Si(110):H, one H on each top Si atom, after substituting F for 0.8 H per nm², removal of one surface atom as SiF(g), 1.25 nm² cell; r2SCAN+rVV10 (remark: not checked against measurements; an upper bound); removal energy at the easiest site found, with any ligands taken from the surface 5.61 eV